Calculated properties

1. MnZn2As2 [P-3m1]: DFT (r2SCAN) net magnetization 0.00 μB/atom
2. LiMgGa [Pnma]: DFT (r2SCAN) net magnetization 0.00 μB/atom
3. PbBe2N2 [I4/mcm]: DFT (r2SCAN) net magnetization 0.00 μB/atom
4. Rb2ZrSe3 [Cmcm]: r2SCAN+rVV10 net magnetization 0.00 μB/atom